DFT results

GGA-PBEsol run on La1 Ni10 Sr1 (space group Pmmm), Ag incorporated on the Ni sublattice (Ag_Ni) (site 3 of 5), site fraction 1/20 finished: DOS within ~0.4 eV of EF = 1.271 states/eV per atom, spin polarisation in the vicinity of the Fermi level = -32.41 %, net magnetic moment of the simulation cell (spin only) = 6.334 Bohr magnetons, highest spin magnetic moment among all atomic sites = 0.426 Bohr magnetons
GGA-PBEsol run on Pt2 Te3 (space group R3̄m) finished: DOS within ~0.4 eV of EF = 0.317 states/eV per atom
HSE run on Ir1 Sc6 Te2 (space group P31m), Sn incorporated on the Ir sublattice (Sn_Ir), site fraction 1/6 finished: DOS within ~0.4 eV of EF = 0.714 states/eV per atom
GGA-PBEsol run on Pd1 Ta1 (space group P4/nmm) finished: DOS within ~0.4 eV of EF = 0.603 states/eV per atom
r²SCAN run on S3 Se2 Y6 (space group C2/m), La incorporated on the Y sublattice (La_Y) (next to 6 S), site fraction 1/18 finished: DOS within ~0.4 eV of EF = 0.582 states/eV per atom
r²SCAN run on O5 P1 Rh1 (space group C2/c) finished: DOS within ~0.4 eV of EF = 0.378 states/eV per atom, spin polarisation in the vicinity of the Fermi level = -27.88 %, highest spin magnetic moment among all atomic sites = 0.558 Bohr magnetons
r²SCAN+D3(BJ) run on Au2 Nb1 (space group P6/mmm) finished: DOS within ~0.4 eV of EF = 0.333 states/eV per atom
GGA-PBEsol run on Ge4 Ni1 Pd1 Ru2 (space group Pm) finished: DOS within ~0.4 eV of EF = 0.398 states/eV per atom
r²SCAN+SOC run on Ag1 Ca4 Pt3 (space group R3̄m), neutral Ca-on-Pt antisite (Ca_Pt) (8-fold site), 32 atoms/cell finished: DOS within ~0.4 eV of EF = 0.394 states/eV per atom
r²SCAN+rVV10+SOC run on Ba8Pt3Pd2 (space group C2/m) finished: DOS within ~0.4 eV of EF = 0.520 states/eV per atom
vdW-DF-C09 run on Ag1 Se4 Zr2 (space group I4₁/amd), Sb incorporated on the Ag sublattice (Sb_Ag), site fraction 1/4 finished: DOS within ~0.4 eV of EF = 0.580 states/eV per atom
r²SCAN run on C2 Nb4 P1 Zn1 (space group Amm2) finished: DOS within ~0.4 eV of EF = 0.322 states/eV per atom